| Formula | Case | Theory | Remark | Result |
|---|---|---|---|---|
| ruthenium on the Ni sublattice at the Σ3 (111)[1-10] symmetric tilt grain boundary in NiAl with the CsCl structure | 7.04 solutes per nm² of boundary | r2SCAN | - | shortest Ru-Al distance 2.51 Å; shortest Ru-Ni distance 2.79 Å; Bader charge of the Ru solute -2.76 e; expansion normal to the boundary, relative to the clean one 0.12 Å |
| (211) twin boundary in θ-CuAl$_{2}$ with Ru at the Al site | 2.71 solutes per nm² of boundary | r2SCAN | may include another fault beside the boundary | shortest Ru-Al distance 2.49 Å; shortest Ru-Cu distance 2.75 Å; Bader charge of the Ru solute -2.49 e; expansion normal to the boundary, relative to the clean one -0.04 Å |